Simulation summary

Formula & Space group & Method & Remark & Total magnetic moment per atom [μB/atom] \\
\hline
Rb2Pt2CuAg & No. 59 & r²SCAN & - & 0.00 \\
GeSiTe2 & No. 160 & r²SCAN & - & 0.00 \\
CsRbSc2O4 & No. 99 & r²SCAN+rVV10 & - & 0.00 \\
Ti4ZnAl11 & P4mm & r²SCAN & - & 0.00 \\
ZnSbO3F & No. 29 & r²SCAN+rVV10 & - & 0.00 \\
Nd6Mg3O2N2Se6F2 & P-1 & r²SCAN & 4f moments left out & 0.00 \\
CuV2O6 & No. 122 & HSE & - & 0.00 \\
SrMn3GaAl7Te16 & No. 1 & HSE & the magnetic order is undecided & 0.18 \\
AgAsSe2 & No. 2 & r²SCAN+rVV10 & - & 0.00 \\
PdInSn & No. 131 & r²SCAN & - & 0.00 \\
Zr6PtCd & No. 200 & r²SCAN & - & 0.00 \\
Ag2Al6AsP3S4 & No. 6 & r²SCAN & - & 0.00 \\
CuPt-ordered InGaP2 & R3m & r²SCAN & - & 0.00 \\
SnTaS3 & No. 2 & r²SCAN+rVV10 & the magnetic order is undecided & 0.03 \\
Ba3Si & No. 63 & r²SCAN+rVV10 & - & 0.00 \\
KCuTiSe2S & No. 63 & r²SCAN & - & 0.00 \\